1. Ir (space group Fm-3m, No. 225), free-standing [110] NW (diameter 0.63 nm), 6 atoms/cell, 300 K, I ∥ wire axis: PBEsol on rescaled r2SCAN geometries (remark: not checked against measurements; the relaxation wasn't fully converged; functionals differ widely on its moments) ballistic Landauer conductance 9.73 G₀, ballistic conductance per unit cross-sectional area 2.42 ×10¹⁵ S/m², (G_bal/A)/(G_bal/A)_bulk 1.18, conductivity relative to bulk at the same constant relaxation time 0.562